Simulation summary

Compound & Symmetry & Theory & Ca phonon band center [cm^-1] & Fe phonon band center [cm^-1] & Ga phonon band center [cm^-1] & O phonon band center [cm^-1] \\
\hline
Ca2FeGaO5 & Pnma & r2SCAN+U & 215 & 253 & 250 & 411 \\